We ran derived from AMSET without the carriers' screening of phonons (r2SCAN's bands fitted to HSE06's, with spin-orbit coupling), and from the phonons' Boltzmann equation (r2SCAN) on CaNb2O6 (Pbcn) and found that its peak n-type ZT at 900 K with the lattice thermal conductivity scaled from 300 K is 0.0579.